Computed values

We ran DD-r2SCANH with spin-orbit coupling on rhombohedral BaPdCl₆ in R-3m and found that its calculated band gap Eg is 2.00 eV.
When NaTl2LuF6 in Fm-3m is calculated with HSE, the calculated band gap Eg is 5.72 eV.
When tetragonal NH₄B₅O₈·4H₂O in I-4 is calculated with HSE, the calculated band gap Eg is 7.16 eV.
When cubic Cu₂HfIn in Fm-3m is calculated with r²SCAN, the calculated band gap Eg is 0.00 eV.
Experiment gives Ag2BaSnSe4 (I222) a band gap of 1.42 eV (orthorhombic). When Ag2BaSnSe4 in I222 is calculated with HSE, the calculated band gap Eg is 0.96 eV.
We ran HSEsol on LiAlSiS4 in I-4 and found that its calculated band gap Eg is 4.09 eV.
When rhombohedral TlLuSe₂ in R-3m is calculated with HSE, the calculated band gap Eg is 1.48 eV.
Experiment gives BiTeI (P3m1) a band gap of 0.38 eV. When BiTeI in P3m1 is calculated with HSE, the calculated band gap Eg is 1.63 eV.